r²SCAN50+SOC predicts that SrAsPN4 (Cc) has a calculated minimum direct band gap of 7.764 eV.
SCAN0 gives C4 Cs2 K1 Pt2 Rb1 (Cm, no. 8) (-3% biaxial strain in the (010) plane, other dimensions held) a calculated minimum direct band gap of 2.390 eV.